Simulation summary

When perovskite CaNiH3 is calculated with r2SCAN, the net magnetic moment μ is 0.00 Bohr magnetons per atom.
We ran r2SCAN+U+rVV10 on As1 Fe1 O3 in R-3, #148 and found that its net magnetic moment μ is 0.00 Bohr magnetons per atom.
We ran r2SCAN+rVV10 on Hg1 Li1 Sb4 Tl3 in P-43m, #215 and found that its net magnetic moment μ is 0.00 Bohr magnetons per atom.
When B1 Co6 in P21/m, #11 is calculated with r2SCAN (remark: the magnetic order is undecided), the net magnetic moment μ is 1.40 Bohr magnetons per atom.
We ran r2SCAN+rVV10 on ZnAl2GeSe6 in C2 and found that its net magnetic moment μ is 0.00 Bohr magnetons per atom.
When As1 Cd1 Sn1 in P-3m1, #164 is calculated with r2SCAN+rVV10, the net magnetic moment μ is 0.00 Bohr magnetons per atom.
When La1 N3 Sc2 in P3, #143 is calculated with r2SCAN, the net magnetic moment μ is 0.00 Bohr magnetons per atom.
When CoAu2Te5 in P2/m is calculated with r2SCAN+rVV10, the net magnetic moment μ is 0.00 Bohr magnetons per atom.
When BeAs2O6 in P-31m is calculated with HSE06, the net magnetic moment μ is 0.00 Bohr magnetons per atom.
When C7 Mg6 Na2 O21 in P-3c1, #165 is calculated with HSE06, the net magnetic moment μ is 0.00 Bohr magnetons per atom.
We ran r2SCAN+rVV10 on Ge3 Se4 in P-3m1, #164 and found that its net magnetic moment μ is 0.00 Bohr magnetons per atom.
When Be2 C2 Si1 in P63mc, #186 is calculated with r2SCANh, the net magnetic moment μ is 0.00 Bohr magnetons per atom.
When Cu1 La1 Si1 Te4 in P2/c, #13 is calculated with r2SCAN+rVV10, the net magnetic moment μ is 0.00 Bohr magnetons per atom.
We ran r2SCAN+U+rVV10 on Mn1 Nb1 O6 P2 in P1, #1 (remark: the magnetic order is undecided) and found that its net magnetic moment μ is 0.14 Bohr magnetons per atom.
We ran r2SCAN+U+rVV10 on O3 Sn2 V1 in P-1, #2 (remark: the magnetic order is undecided) and found that its net magnetic moment μ is 0.00 Bohr magnetons per atom.
We ran r2SCAN on Cr1 Mo4 N3 Ti1 Zr2 in P4/mmm, #123 (remark: the magnetic order is undecided) and found that its net magnetic moment μ is 0.00 Bohr magnetons per atom.
We ran r2SCAN on F6 Nb1 Zn1 in I4/m, #87 and found that its net magnetic moment μ is 0.00 Bohr magnetons per atom.
We ran r2SCAN on Au1 O2 Tl1 in Cmcm, #63 and found that its net magnetic moment μ is 0.00 Bohr magnetons per atom.
When Sc2CHF in P-3m1, #164 is calculated with r2SCAN+rVV10, the net magnetic moment μ is 0.00 Bohr magnetons per atom.
We ran r2SCAN+U on NiTa2O6 in P42/mnm and found that its net magnetic moment μ is 0.00 Bohr magnetons per atom.
We ran r2SCAN on Fe1 In1 O5 P1 Th2 in P4/nmm, #129 and found that its net magnetic moment μ is 0.00 Bohr magnetons per atom.
We ran r2SCAN on Mn3 Sc2 Si1 in P63/mmc, #194 and found that its net magnetic moment μ is 0.47 Bohr magnetons per atom.
We ran r2SCAN+U+rVV10 on I11 Mn2 Rb7 in Pc, #7 (remark: the magnetic order is undecided) and found that its net magnetic moment μ is 0.00 Bohr magnetons per atom.
When Lu3 O6 Rh1 in P21/c, #14 is calculated with r2SCAN+rVV10, the net magnetic moment μ is 0.00 Bohr magnetons per atom.
When N1 Rb1 in Immm, #71 is calculated with r2SCAN, the net magnetic moment μ is 0.00 Bohr magnetons per atom.
We ran r2SCAN+U on Cr1 O5 Pt1 Y1 in Pmn21, #31 and found that its net magnetic moment μ is 0.00 Bohr magnetons per atom.
When Cr2IrSe5 in Pnma is calculated with r2SCAN+rVV10 (remark: the magnetic order is undecided), the net magnetic moment μ is 0.00 Bohr magnetons per atom.
We ran r2SCAN+U on Fe1 O6 Sc3 in Ibca, #73 and found that its net magnetic moment μ is 0.00 Bohr magnetons per atom.
We ran r2SCAN on Ni2In-type SrF2 in P63/mmc, #194 and found that its net magnetic moment μ is 0.00 Bohr magnetons per atom.
We ran r2SCAN on CuF2 in Pbca and found that its net magnetic moment μ is 0.00 Bohr magnetons per atom.
We ran r2SCAN on La1 Mg3 N3 in R-3m, #166 and found that its net magnetic moment μ is 0.00 Bohr magnetons per atom.
When FeSc2AlO6 in P-6m2 is calculated with r2SCAN+U, the net magnetic moment μ is 0.00 Bohr magnetons per atom.